DFT results

r2SCAN run on tetragonal ScZr9Al2(100) surface (P4/mmm) finished: surface formation energy = 1.62 J m⁻²
r2SCAN run on cubic Mo3Rh(100) surface (Pm-3n) finished: surface formation energy = 2.93 J m⁻²
r²SCAN+rVV10 run on PrAsTe (Pnma), (101) surface finished: surface formation energy = 0.86 J m⁻²
r2SCAN run on monoclinic Ca3AuSn3(10-1) surface (C2/m) finished: surface formation energy = 0.66 J m⁻²
r2SCAN run on Ta7Mo5 (Cmmm), (120) surface finished: surface formation energy = 3.01 J m⁻²
r2SCAN run on Li3BaGe2 (C2/m), (001) surface finished: surface formation energy = 0.50 J m⁻²
r2SCAN run on hexagonal Sr3SbBO3(11-28) surface (P63/mmc) finished: surface formation energy = 0.83 J m⁻²
r2SCAN run on cubic GdHfRh2(211) surface (Fm-3m) finished: surface formation energy = 1.42 J m⁻²